First-principles data

Formula, Space group, System, Functional, Remark, Result
boron nitride, #194, "layered hexagonal polymorph, sheared along [-12-10] on (10-10) planes, other stresses relaxed", r²SCAN+rVV10, -, strain energy at 1.4% shear strain 2.0 meV per atom
cobalt, #194, pure shear stress on the (11-20) plane in the [0001] direction, GGA-PBEsol, past the first instability in PBEsol, strain energy at 12.2% shear strain 48.9 meV per atom; strain energy at 14% shear strain 61.5 meV per atom; strain energy at 15.5% shear strain 72.7 meV per atom; strain energy at 17.5% shear strain 87.6 meV per atom; strain energy at 21% shear strain 109.8 meV per atom
Ru, Fm-3m, "in tension along [210], other stresses relaxed", r²SCAN, past the first instability in r2SCAN, strain energy at 7.5% tensile strain 88.3 meV per atom; strain energy at 10% tensile strain 149.9 meV per atom; strain energy at 12.5% tensile strain 222.0 meV per atom; strain energy at 15% tensile strain 300.7 meV per atom; strain energy at 16.1% tensile strain 336.3 meV per atom; strain energy at 17.5% tensile strain 381.3 meV per atom
Rh2Si, #62, "Co2Si-type, b < a < c, uniaxial tension along [001], all other stress components relaxed", r²SCAN, -, strain energy at 15% tensile strain 91.7 meV per atom; strain energy at 17.5% tensile strain 112.1 meV per atom; strain energy at 20% tensile strain 132.3 meV per atom; strain energy at 22.5% tensile strain 152.1 meV per atom
carbon, #194, "graphitic phase, sheared on the (10-10) plane in the [-12-10] direction, remaining stresses zero", r²SCAN+rVV10, past the first instability in r2SCAN+rVV10, strain energy at 35% shear strain 1309.0 meV per atom; strain energy at 38.5% shear strain 1509.1 meV per atom
niobium nitride, #225, "uniaxial strain εzz, z ⊥ (100), εxx = εyy = εxy = 0", r²SCAN, "in r2SCAN the structure is unstable, or nearly so, even before it's strained", strain energy at 18% tensile strain 332.3 meV per atom
boron arsenide, #216, "biaxial tension, εxx = εyy, σzz = 0, z ⊥ (110)", r²SCAN, -, elastic strain energy per atom under a biaxial strain of 12% 342.9 meV per atom; elastic strain energy per atom under a biaxial strain of 14% 442.9 meV per atom; elastic strain energy per atom under a biaxial strain of 16% 547.8 meV per atom; elastic strain energy per atom under a biaxial strain of 18% 654.7 meV per atom; elastic strain energy per atom under a biaxial strain of 20% 760.7 meV per atom
tungsten, #229, "ordered alloy with Ge substituting for 1 of 16 W atoms, neutral W15Ge supercell, space group Pm-3m, uniaxial tension along [100], transverse stresses relaxed", r²SCAN, -, strain energy at 1% tensile strain 1.8 meV per atom; strain energy at 2.5% tensile strain 11.1 meV per atom; strain energy at 5% tensile strain 41.1 meV per atom; strain energy at 7.5% tensile strain 85.2 meV per atom; strain energy at 10% tensile strain 137.9 meV per atom; strain energy at 12.5% tensile strain 194.2 meV per atom
silica, #92, "low cristobalite, [001] uniaxial tensile loading, transverse and shear stresses relaxed", r²SCAN, past the first instability in r2SCAN, strain energy at 5% tensile strain 4.8 meV per atom; strain energy at 7.5% tensile strain 11.0 meV per atom; strain energy at 10% tensile strain 19.8 meV per atom; strain energy at 12.5% tensile strain 31.4 meV per atom; strain energy at 15% tensile strain 46.1 meV per atom; strain energy at 15.6% tensile strain 50.6 meV per atom
trimolybdenum silicide, #223, "Cr3Si structure, under uniaxial tensile stress along [110]", r²SCAN, -, strain energy at 1% tensile strain 1.5 meV per atom; strain energy at 2.5% tensile strain 8.9 meV per atom; strain energy at 5% tensile strain 33.7 meV per atom; strain energy at 7.5% tensile strain 71.6 meV per atom; strain energy at 10% tensile strain 119.8 meV per atom; strain energy at 12.5% tensile strain 175.2 meV per atom
InP, F-43m, "ordered alloy with Cd on 1 of 8 In sites, neutral In7CdP8 cell of symmetry F-43m, in shear on (111) along [11-2], other stresses relaxed", r²SCAN, -, strain energy at 21% shear strain 61.0 meV per atom; strain energy at 24.5% shear strain 80.8 meV per atom; strain energy at 28% shear strain 102.4 meV per atom; strain energy at 31.5% shear strain 125.5 meV per atom; strain energy at 35% shear strain 149.6 meV per atom; strain energy at 38.5% shear strain 174.6 meV per atom
potassium tantalate, #221, "cubic perovskite-type, shear loading on the (001)[110] system, other σij = 0", r²SCAN, past the first instability in r2SCAN, strain energy at 49% shear strain 994.1 meV per atom